DFT results

formula, case, method, Ni–C bond length in the adsorbate [Å], largest C-C bond length inside the adsorbate [Å], maximum Ni-N bond length within the adsorbate [Å], maximum C-N bond length within the adsorbate [Å]
Ni(iPr-amd)2 adsorbed on Al/Ni-terminated NiAl(110) precovered with 0.6 iPr-amd per nm², "1.64 nm² cell, iPr-amd: N,N'-diisopropylacetamidinate", rev-vdW-DF2, 2.35, 1.53, 1.94, 1.47